Simulation summary

Zr3BiF15 (space group R3m) / r2SCAN, of the electrons alone, at long wavelengths / refractive index 1.623 / optical anisotropy Δn 0.001
ordered Ba0.5Sr0.5NpN3 (space group I222) / r2SCAN, of the electrons alone, at long wavelengths / refractive index 3.446 / optical anisotropy Δn 0.948
TaRbF6 (space group R-3) / r2SCAN, of the electrons alone, at long wavelengths / refractive index 1.457 / optical anisotropy Δn 0.017
MgRa2F6 (space group I4/mmm) / r2SCAN, of the electrons alone, at long wavelengths / refractive index 1.570 / optical anisotropy Δn 0.008
SnLiRbO2 (space group C2/m) / r2SCAN, of the electrons alone, at long wavelengths / refractive index 1.908 / optical anisotropy Δn 0.270
double perovskite InNaRb2F6 / r2SCAN, of the electrons alone, at long wavelengths / refractive index 1.446 / optical anisotropy Δn 0.000
Al7ScMg5Si5N18 (space group P1) / r2SCAN, of the electrons alone, at long wavelengths / refractive index 2.072
ordered Hg0.5Cd0.5Se2C2N2 (space group I-4) / r2SCAN, of the electrons alone, at long wavelengths / refractive index 1.892 / optical anisotropy Δn 0.137
InBi2KO6 (space group R3) / r2SCAN, of the electrons alone, at long wavelengths / refractive index 2.375 / optical anisotropy Δn 0.299
BaSrHf2O6 (space group Imm2) / r2SCAN, of the electrons alone, at long wavelengths / refractive index 2.052 / optical anisotropy Δn 0.010
CdPb2O2I2 (space group C2/m) / r2SCAN, of the electrons alone, at long wavelengths / refractive index 2.405 / optical anisotropy Δn 0.190
Bi2MgO6Te (space group R3) / r2SCAN, of the electrons alone, at long wavelengths / refractive index 2.090 / optical anisotropy Δn 0.136